Within r2SCAN+rVV10, SiCl4/m-HfO2(-111), hydroxylated (terminal OH: 2.3 nm⁻², bridging OH: 2.3 nm⁻², H2O: 2.3 nm⁻²) (not dissociated, surface concentration 0.76E14 cm-2) (remark: at best metastable, as a reacted form is lower in r2SCAN+rVV10; a bond of the surface opens) is found to have a shortest Cl_ads–Hf_surf bond distance of 2.62 angstrom, a shortest Si_ads–O_surf bond distance of 1.77 angstrom, a minimum H-bond length, surface O-H···Cl (H···acceptor distance) of 2.02 angstrom and a maximum change in Si–Cl bond length upon adsorption of 0.293 angstrom.